First-principles data

r2SCAN+rVV10 predicts that LiYGe (F-43m) has a shear modulus of elasticity of 26 GPa and a modulus of elasticity of 66 GPa.
r2SCAN+rVV10 gives the SnTe5 (01-12) surface (P-3m1) a WF of 5.08 eV.
r2SCAN+rVV10 predicts that the (001) surface of BiSb7Te12 (C2/m) has an ionization energy (IE) calculated with a semilocal XC functional of 4.76 eV and a depth of the conduction band minimum below the vacuum level in semilocal DFT of 4.39 eV.
r2SCAN+rVV10 predicts that Ba2BiInSe5 (Cmc21) has a ρ of 6.04 g/cm^3, a signed distance to the hull of all other phases (positive above) of -24 meV/atom and an energy of cohesion of 4.03 eV/atom. Experimentally, Ba2BiInSe5 (Cmc21) has a density of 6.049 g/cm³ (single crystal, 293 K, X-ray density, single-crystal X-ray diffraction).
r²SCAN gives PdZrF6 (R-3) a computed E_gap of 2.55 eV.
r²SCAN predicts that B2 NdCd has a ρ of 7.52 g/cm^3, a signed distance to the hull of all other phases (positive above) of -36 meV/atom and a DOS(EF) of 0.92 per eV per atom.
r2SCAN+rVV10 gives Gd2Os (I4/mmm) a largest local moment of 7.11 Bohr magnetons, a magnetic polarization J of 0.00 T, an abs(P(EF)) of 0.00 % and an energy advantage of parallel spin alignment over the best alternative arrangement of -17 meV per magnetic atom.
r2SCAN+rVV10 gives the (311) surface of GeSi7 (P-43m) a surface energy γ of 1.58 J m-2.